gaseous Pd(OH), name: hydroxopalladium by ωB97M-V without VV10//ωB97X-D3(BJ) (remark: not checked against measurements) -> rotationally averaged electronic polarisability in the static limit 5.06 Å3
gaseous AlH2(iPr), name: dihydrido(isopropyl)aluminium by ωB97M-V without VV10//ωB97X-D3(BJ) (remark: not checked against measurements) -> rotationally averaged electronic polarisability in the static limit 10.2 Å3
gaseous W(CO)3(NH3), name: amminetricarbonyltungsten by ωB97M-V without VV10//ωB97X-D3(BJ) (remark: not checked against measurements) -> rotationally averaged electronic polarisability in the static limit 16.1 Å3
gaseous AlMe2(acac), name: (acetylacetonato)dimethylaluminium by ωB97M-V without VV10//ωB97X-D3(BJ) (remark: not checked against measurements) -> rotationally averaged electronic polarisability in the static limit 17.8 Å3
gaseous Ta(SiCl3)Cl4, name: tetrachloro(trichlorosilyl)tantalum by ωB97M-V without VV10//ωB97X-D3(BJ) (remark: not checked against measurements) -> rotationally averaged electronic polarisability in the static limit 25.0 Å3
gaseous TiCl2Br2, name: dibromodichlorotitanium by ωB97M-V without VV10//ωB97X-D3(BJ) (remark: not checked against measurements) -> rotationally averaged electronic polarisability in the static limit 16.2 Å3
gaseous BrCl, name: bromine monochloride by ωB97M-V without VV10//ωB97X-D3(BJ) (remark: not checked against measurements) -> rotationally averaged electronic polarisability in the static limit 5.63 Å3
gaseous BiF2, name: bismuth difluoride by ωB97M-V without VV10//ωB97X-D3(BJ) (remark: not checked against measurements) -> rotationally averaged electronic polarisability in the static limit 6.20 Å3
gaseous Ru(PhEt)(dmbd), name: (2,3-dimethylbutadiene)(ethylbenzene)ruthenium by ωB97M-V without VV10//ωB97X-D3(BJ) (remark: not checked against measurements) -> rotationally averaged electronic polarisability in the static limit 28.3 Å3
gaseous Rh(NH2)2, name: diamidorhodium by ωB97M-V without VV10//ωB97X-D3(BJ) (remark: not checked against measurements) -> rotationally averaged electronic polarisability in the static limit 9.17 Å3
gaseous TaCl(NMe2), name: chloro(dimethylamido)tantalum by ωB97M-V without VV10//ωB97X-D3(BJ) (remark: not checked against measurements; a ground state's spin is unsure; spin-contaminated) -> rotationally averaged electronic polarisability in the static limit 16.2 Å3
gaseous BeMe2, name: dimethylberyllium by ωB97M-V without VV10//ωB97X-D3(BJ) (remark: not checked against measurements) -> rotationally averaged electronic polarisability in the static limit 6.33 Å3